Task: estimate the SG4 result for SnMo3SSe7 [P3m1].
Answer: DOS near E_F (about ±0.4 eV) 0.220 states/eV per atom

Task: estimate the r2SCAN result for V6CoSi7 [P4/mmm].
Answer: DOS near E_F (about ±0.4 eV) 0.701 states/eV per atom